Calculated properties

DD-PBE0 on HSE06 geometries gives an As_O center in monoclinic O₂Zr (space group P2₁/c) (charge +2, spin 1/2, on the O site with 3 Zr at a mean 2.09 Å, about C1 symmetry, nucleus: Zr with 6 O at 2.03 to 2.34 Å and 1 As at 2.86 Å, 2.86 Å from the atom with the most spin) (remark: this charge is never the stable one; the isotropic part lacks core polarization) an anisotropic component (A∥ − A_iso)/2 of the ⁹¹Zr hyperfine tensor of -10.2 MHz.
DD-PBE0 on HSE06 geometries gives an Oᵢ center in ordered Hf₀.₅Zr₀.₅O₂ (space group Pc) (polar orthorhombic phase, Hf and Zr in alternate (001) planes, charge -1, spin 1/2, about C1 symmetry, nucleus: Zr with 8 O at 2.07 to 2.51 Å, 2.11 Å from the atom with the most spin) (remark: this charge is never the stable one; the isotropic part lacks core polarization) an anisotropic component (A∥ − A_iso)/2 of the ⁹¹Zr hyperfine tensor of -0.83 MHz.